Computed values

LaSiGeTaO₈ (space group No. 119), (100) slab, d_slab = 3.5 Å / PBEsol / electron affinity 4.75 eV
Al₄SiO₈ (space group No. 12), (001) slab, d_slab = 14.8 Å / LDA (remark: doubtful: it includes the strain energy of another functional's geometry) / surface energy 2.43 J/m2
Hg₂ZnTe₃ (space group No. 44) / r2SCAN (remark: doubtful: the gap is so narrow that the bands may be crossed or inverted) / calculated smallest direct gap 0.105 eV
Hf3Ti2MoN6 (space group P-62m) / PBEsol (remark: doubtful: it includes the strain energy of another functional's geometry) / formation energy -1.56 eV/atom
beta-PbO (space group No. 57), sheet, 2-layer stack / GLLB-SC / calculated band gap 4.39 eV [experiment: bulk PbO (massicot (β), Pbcm): band gap = 2.8 eV (approximate value)]
IrCoNiSi₆ (space group No. 156), (11-20) slab, d_slab = 7.7 Å / PBEsol / mean distance to the nearest neighbour 2.301 Å / distance between the film's outermost nuclei 6.372 Å / shortest distance between two atoms 2.237 Å
CrCo₃S₄Br₄, sheet / PBE / magnetic moment 0.25 μB/atom
Nb2CN (space group Imm2), neutral N-on-C antisite, 32-atom cell, from the pure elements / PET-OMat-S (machine-learned potential) / formation energy -2.03 eV
TiSi3C4 (space group P3m1) / PET-OMAD-S+D3(BJ) (machine-learned potential) / shear modulus (Hill average) 110.2 GPa / Young's modulus (Hill average) 279.7 GPa / elastic constant C11 402.7 GPa / elastic constant C12 109.9 GPa / elastic constant C13 92.20 GPa / elastic constant C33 419.6 GPa
W, (110) film, about 9 Å thick, with Ta for the outermost W / r2SCAN / density of states within about 0.2 eV of the Fermi level 0.568 states/eV per atom
Zr₂Ga (space group No. 140), zinc-for-gallium substitution (ZnGa), 1/8 substitution / PET-MAD-S 1.6 (machine-learned potential) / substitution energy 0.94 eV
GaAlAsSb (space group No. 8), (010) slab, d_slab = 4.2 Å / HSE06@PBE / ionization potential 5.71 eV
ZnSiCS (space group No. 160) / PBEsol+D3(BJ) / calculated smallest direct gap 1.962 eV
Mg₂Cd₃HgTe₆ (space group No. 5) / PET-MAD-S 1.6+D3(BJ) (machine-learned potential) / formation energy -0.66 eV/atom
CdTe / PBE / hole mass (harmonic mean over directions) 0.136 m_e / shear modulus (Hill average) 13.33 GPa / Young's modulus (Hill average) 35.53 GPa / elastic constant C11 46.26 GPa / elastic constant C12 29.99 GPa / elastic constant C44 18.56 GPa [experiment: hole mass = 0.72 m_e, shear modulus = 14.2 GPa, Young's modulus = 37 GPa (zincblende), C11 = 53.5 GPa (cubic), C12 = 36.5 GPa (zinc blende), C44 = 19.9 GPa (cubic, single crystal)]
SrLaCuO₄ (space group No. 107), neutral vacancy on the lanthanum sublattice (VLa), 35-atom cell, μ_i = μ_i(pure element) / PBEsol / formation energy 10.23 eV